Computed values

| Compound | Symmetry | Theory | Remark | Mixing energy relative to In$_2$GaAlS$_6$ and Sc$_2$GaAlS$_6$ in the Cm structure [meV atom⁻¹] |
|---|---|---|---|---|
| AlGaInS$_6$Sc | Cm, No. 8 | revPBE | doubtful: it includes the strain energy of another functional's geometry | -16.41 |